1. Si segregated at the Σ5 (310)[001] symmetric tilt grain boundary in fcc Cu, solute at its minimum-energy site, area per solute 0.81 nm²: DFT (r2SCAN) shortest Si-Cu distance from the solute 2.38 Å, Bader charge of the Si solute 0.09 e, Voronoi volume of the Si solute 11.0 Å³
2. Si at the coincidence interface of Cu(111) with Ta-terminated WC-type TaN(0001), most stable site, one solute atom per 0.66 nm², matched at 4:3 surface cells, rotated by 30°, TaN strained by -0.6% and -0.6%: DFT (r2SCAN) (remark: an idealized interface, with no sites tried inside the TaN) shortest Si-Cu distance from the solute 2.32 Å, shortest Si-Ta distance from the solute 2.79 Å, Bader charge of the Si solute -0.18 e, Voronoi volume of the Si solute 12.1 Å³
3. Si substituting for Al at the coincidence interface of Al-terminated θ-CuAl2(001) with two sheets of graphene, most stable site, one solute atom per 1.08 nm², matched at 3:20 surface cells, rotated by 15°, graphene strained by 3.5% and -0.4%: r²SCAN+rVV10 (remark: an idealized interface, with no sites tried inside the graphene) shortest Si-Cu distance from the solute 2.39 Å, shortest Si-Al distance from the solute 2.48 Å, Bader charge of the Si solute -1.14 e, Voronoi volume of the Si solute 19.6 Å³